Simulation summary

Calculations on ilmenite-type ZnSiO3 [R-3] (at 10 GPa) with HSE06 hybrid DFT yield a calculated smallest valence-to-conduction band gap at the same k-point of 6.704 eV.

Calculations on PtSeSO₈ [Cm] (-1.6% (010) biaxial strain) with HSE06+D3(BJ) yield a calculated smallest valence-to-conduction band gap at the same k-point of 3.739 eV.

Calculations on Al₃InP₂Sb₂ [Cmm2] with r2SCAN+rVV10 yield a calculated smallest valence-to-conduction band gap at the same k-point of 0.825 eV.

With HSE06 hybrid DFT, we obtain for AuLa₅S₈ [I4̄] a calculated smallest valence-to-conduction band gap at the same k-point of 2.376 eV.

Calculations on ZnTiO3 [Cmc21] (+1.5% uniaxial strain along [010]) with DD-RSH-CAM yield a calculated smallest valence-to-conduction band gap at the same k-point of 5.252 eV. Measurements on unstrained ZnTiO3 (R-3) find a band gap of 3.06 eV.

Calculations on GaTaO4 [Cmmm] with DD-RSH-CAM yield a calculated smallest valence-to-conduction band gap at the same k-point of 4.594 eV.

With HSE06 hybrid DFT, we obtain for ordered Mg₀.₆Zn₀.₄Se [I4̄m2] a calculated smallest valence-to-conduction band gap at the same k-point of 2.951 eV.

Calculations on Sn₂Os₃Nb₂ [R3m] with evGW0@r2SCAN yield a calculated smallest valence-to-conduction band gap at the same k-point of 0.869 eV.

Calculations on rock-salt ZnO [Fm-3m] (+1.5% uniaxial strain along [001], other dimensions held) with r2SCAN meta-GGA yield a calculated smallest valence-to-conduction band gap at the same k-point of 2.740 eV. Experimentally, unstrained ZnO (hexagonal, P63mc) has a band gap of 3.35 eV.

With HSE06 hybrid DFT, we obtain for YIn3O6 [R3] a calculated smallest valence-to-conduction band gap at the same k-point of 3.590 eV.

Calculations on Mg₂PH [R3̄m] with HSE06 hybrid DFT yield a calculated smallest valence-to-conduction band gap at the same k-point of 3.601 eV.

With MGGAC, we obtain for BiAgF₄ [I4₁/amd] (+2.4% (001) biaxial strain) a calculated smallest valence-to-conduction band gap at the same k-point of 3.721 eV.

With HSE06 hybrid DFT, we obtain for ZnLi₂GeS₄ [I4̄2m] (with the lattice vectors of Li₂ZnGeSe₄) a calculated smallest valence-to-conduction band gap at the same k-point of 2.869 eV. In experiments on unstrained ZnLi2GeS4 (β, monoclinic, Pc), the band gap is 3.49 eV.

With HSE06 hybrid DFT, we obtain for InI [Cmcm] a calculated smallest valence-to-conduction band gap at the same k-point of 1.873 eV.

With HSE06 hybrid DFT, we obtain for In3Al3NP5 [P3m1] (at 3 GPa) a calculated smallest valence-to-conduction band gap at the same k-point of 0.358 eV.

With rev-vdW-DF2, we obtain for ThBaRb₂Te₄ [P2/m] a calculated smallest valence-to-conduction band gap at the same k-point of 1.396 eV.